| crystal | space group | functional | ε_inf | experiment |
|---|---|---|---|---|
| AgI | F-43m | DFT-HSE06 | 4.27 | electronic permittivity = 4.9 (zincblende) |